- the reaction SiH(CH3)3* → SiH(CH3)2* + CH3* on Ru(0001) precovered with 2.5 acac per nm², 1.59 nm² cell, acac: acetylacetonate: harmonic transition-state theory on RPBE//rev-vdW-DF2 (remark: the saddle has no imaginary mode on a rigid slab; any barrier to entering the layer is left out; DFT didn't follow the whole path; an earlier saddle may be higher; may be too fast, as any rise to the separated fragments isn't counted) log10 γ (reaction probability per gas-phase collision with the surface, no blocking by the layer, 300 °C) -23.8